compound	symmetry	theory	result	experiment
CoAl	Imma	r2SCAN, from the Fermi surface	average unscreened plasma frequency 5.62 eV	-
Mg8Cd8Zn15SiTe32	P-4	HSEsol	calculated VBM–CBM gap 1.1 eV	-
double perovskite La₂MgSnO₆	-	r2SCAN+rVV10	ΔHf -3.2 eV/atom	-
PbCu₂SiS₄	P3₁21	HSE06	atomic volume 20 A^3/atom	-
SiC	P-3m1	r2SCAN	ρ 3.17 g/cm3; E_coh 6.34 eV/atom	SiC (phase not stated): cohesive energy = 283 kcal/mol, or 6.14 eV per atom (heat of vaporization); SiC (α (mainly 6H), P63mc): density = 3216 kg/m³ (ceramic, hot-pressed, Al-based sintering aid)
GeSiSe3	P21/c	DD-r2SCANH with spin-orbit coupling	difference between the lowest direct and fundamental band gaps (E_dir − Eg) in DD-r2SCANH 0.06 eV	-
HfMnP	Pnma	r2SCAN	bulk modulus B0 177 GPa	-
In2Zr6P3S6	P63/m	r2SCAN	ρ 4.68 g/cm3; energy relative to competing phases 18 meV/atom; E_coh 5.41 eV/atom; density of states at the Fermi energy 0.29 per eV per atom	-
Ca₅Cd₄O₈(OH)F(0001) surface	P-3m1	r2SCAN+rVV10	semilocal ionization energy 6.98 eV; E_vac − E_CBM (semilocal DFT) 4.26 eV	-
CsPaO₃(110) surface	Pm-3m	r2SCAN+rVV10	E_surf 1.1 J m-2	-
CaLaSb₂	R-3m	r2SCAN	G 13 GPa; E 36 GPa	-
Tb₄TaAl₁₂	Im-3m	r2SCAN	G 49 GPa; E 122 GPa	-